compound; system; functional; remark; harmonic wavenumber [cm-1]
α-cristobalite SiO2(101) with 4.9 single silanols per nm²; "band of the Si-C stretch of CH3 bonded to Si (mixed with the skeletal bend at Si bonded to C, two N and O; one mode per cell) at the reacting site after the step O-H* + SiMe2(NMe2)2 → O-SiMe(NMe2)2* + CH4, 1.6 nm² cell"; r2SCAN+rVV10; "such values missed their lab check in r2SCAN+rVV10; the product may have lower forms"; 769
Si(110) surface with all other sites capped by H; "band of the Si-C stretch of CH3 bonded to Si (mixed with the wag of SiH2 bonded to C and Si; one mode per cell) at the reacting site after the step SiH3CH3(g) → SiH2CH3* + H* (at two bonded surface atoms (bare Si and bare Si)), supercell cross-section 1.3 nm²"; GGA-PBEsol; the product may have lower forms; 689